formula  symmetry  method  result
ScIn3GaN5  Imm2  PBEsol  hole eff. mass (directional harmonic avg.) 0.613 m_e; G_Hill 53.85 GPa; Young's modulus (Voigt–Reuss–Hill average) 143.8 GPa; isotropic Poisson ratio (VRH) 0.335; longitudinal acoustic velocity (polycrystalline average) 5.957 km s⁻¹
AuAlS2 (gold aluminum sulfide)  Ibam, #72  revTPSS  hole eff. mass (directional harmonic avg.) 0.290 m_e